MnLiF3 (R3, rhombohedral) by r²SCAN => calculated band gap Eg 3.13 eV
Cs2AgRhCl6 (P-3m1) by HSE06 => calculated band gap Eg 2.78 eV
Re2Hf (P63/mmc, hexagonal) by r²SCAN => calculated band gap Eg 0.00 eV [observed: band gap 0 eV (C14, a metal, no gap)]
zinc-blende ZnSe (F-43m) by HSEsol => calculated band gap Eg 2.35 eV [observed: band gap 2.58 eV (298 K, direct)]